DFT results

At the r2SCAN+U shifted to the HSE06 gap level, CrMoF5 [P2_1/c] shows a refractive index in the long-wavelength limit of 1.54, an ε_inf of 2.37, a refractive index at 589 nm of 1.56, a Δn(λ → ∞) of 0.018, a birefringence (λ = 589 nm) of 0.019 and an Abbe's number of 48.
According to r2SCAN, Cr2CoB2 [Cmmm] has an average Bader charge of Cr of 0.88 e, an average Bader charge of Co of -0.24 e and an average Bader charge of B of -0.76 e.